CaYC4 (I41/amd) by r²SCAN -> width of the clear window above the lowest plasmon 1.90 eV, width of the hyperbolic range of photon energy 0.25 eV, chroma C* 71, lightness L* 73, redness a* 18, yellowness b* 68
BaAg6Al4Ge2O12 (C2/m) by r²SCAN -> width of the clear window above the lowest plasmon 1.61 eV, width of the hyperbolic range of photon energy 1.80 eV, chroma C* 54, lightness L* 54, redness a* 46, yellowness b* 28
Sr2AlRhO6 (P63/mmc) by r²SCAN -> width of the clear window above the lowest plasmon 0.00 eV, width of the hyperbolic range of photon energy 0.00 eV, chroma C* 14, lightness L* 39, redness a* 12, yellowness b* -8
Ca3Sc2S5 (C2/m) by r²SCAN -> width of the clear window above the lowest plasmon 1.67 eV, chroma C* 12, lightness L* 33, redness a* 11, yellowness b* -5, least plasma energy over polarisations 2.37 eV
Mg3Zr12N16 (R-3m) by r²SCAN -> width of the clear window above the lowest plasmon 0.13 eV, width of the hyperbolic range of photon energy 0.00 eV, chroma C* 5, lightness L* 40, redness a* -1, yellowness b* -5
BiScSe2 (R-3m) by r2SCAN+rVV10 -> width of the clear window above the lowest plasmon 0.00 eV, width of the hyperbolic range of photon energy 0.97 eV, chroma C* 8, lightness L* 68, redness a* 3, yellowness b* -7
Ba15O14 (Fmmm) by r²SCAN -> width of the clear window above the lowest plasmon 3.52 eV, width of the hyperbolic range of photon energy 0.38 eV, chroma C* 7, lightness L* 38, redness a* 0.00, yellowness b* -7
La3AlO5 (P4/mmm) by r²SCAN -> width of the clear window above the lowest plasmon 0.00 eV, width of the hyperbolic range of photon energy 0.74 eV, chroma C* 41, lightness L* 62, redness a* 18, yellowness b* 37
ZnGa5O8 (F-43m) by r²SCAN -> width of the clear window above the lowest plasmon 4.08 eV, width of the hyperbolic range of photon energy 0.00 eV, chroma C* 31, lightness L* 20, redness a* 30, yellowness b* -5
Sr2LaY2Se4I2 (I4mm) by r2SCAN+rVV10 -> width of the clear window above the lowest plasmon 0.00 eV, width of the hyperbolic range of photon energy 0.96 eV, chroma C* 32, lightness L* 37, redness a* 32, yellowness b* 4
Zr3Al3C5 (P63/mmc) by r2SCAN+rVV10 -> width of the clear window above the lowest plasmon 0.13 eV, width of the hyperbolic range of photon energy 0.73 eV, chroma C* 9, lightness L* 59, redness a* 6, yellowness b* -7
Hg9Sc2Ge4F24 (P-3) by r2SCAN+D4 -> width of the clear window above the lowest plasmon 3.03 eV, transmittance of daylight through a film 10 nm thick 86 %, width of the hyperbolic range of photon energy 2.19 eV, chroma C* 6, lightness L* 81, redness a* -1
Cu5S2Cl3 (C2) by r²SCAN -> width of the clear window above the lowest plasmon 0.29 eV, width of the hyperbolic range of photon energy 0.00 eV, chroma C* 17, lightness L* 37, redness a* -6, yellowness b* 16
Mg13GeO12 (R-3m) by r²SCAN -> width of the clear window above the lowest plasmon 0.05 eV, width of the hyperbolic range of photon energy 1.32 eV, chroma C* 37, lightness L* 54, redness a* 8, yellowness b* 37
LiAgCuAlSe4 (I-4) by r2SCAN+rVV10 -> width of the clear window above the lowest plasmon 0.00 eV, width of the hyperbolic range of photon energy 0.00 eV, chroma C* 22, lightness L* 38, redness a* 21, yellowness b* 5
Mg6Ti3O5N4 (P-3m1) by r²SCAN -> width of the clear window above the lowest plasmon 0.38 eV, width of the hyperbolic range of photon energy 0.69 eV, chroma C* 16, lightness L* 35, redness a* 0.00, yellowness b* -16